formula & system & theory & remark & result \\
\hline
HfO2(-111) (monoclinic, fluorinated, F coverage 18.3 nm⁻²) & O atom (bonded to H and O, and to Hf of the surface; donating an H bond to F) of intact adsorbed H2O2, at a coverage of 0.76/nm² & r2SCAN+rVV10 & the surface is metastable, as it has a lower form; a bond of the surface opens & bonded O–H distance 0.99 Å; r(O-O) 1.45 Å; O(adsorbate)-Hf(surface) bond distance 2.33 Å; r(H···F) as hydrogen-bond donor 1.59 Å; Δz above the uppermost heavy atom of the adsorbate-free surface 0.1 Å \\
(0001)-oriented wurtzite-phase ZnO, surface-hydroxylated to 5.6 bridging OH groups/nm² & surface O atom (bonded to H and 2 Zn; donating an H bond to O; 0.2 Å above the adsorbate-free surface's top heavy atom) beside the adsorbed product of the step OH* + HCOOH → O2CH* + H2O, at a coverage of 0.92/nm² & r2SCAN+rVV10 & the slab has an unscreened polarization field; the product may have lower forms & bonded O–H distance 0.96 Å; smallest bond length d(O–Zn) 2.00 Å; largest bond length d(O–Zn) 2.09 Å; r(H···O) as hydrogen-bond donor 2.12 Å \\